## monoclinic hafnium oxide, (Ba$_{\mathrm{Hf}}$–Cu$_{\mathrm{i}}$) defect complex, charge +1, spin 1, about C1 symmetry, nucleus: O with 1 Cu at 1.93 Å and 3 Hf at 2.12 to 2.19 Å, 1.93 Å from the atom with the most spin
DD-PBE0 on HSE06 geometries results
¹⁷O isotropic hyperfine coupling constant: -17.1 MHz
electron–nuclear dipolar coupling constant T for ¹⁷O (A∥ = A$_{iso}$ + 2T): -9.12 MHz
e²qQ/h for ¹⁷O: -3.18 MHz
spin-up minus spin-down electron count in the atom's Voronoi cell: 0.100 electrons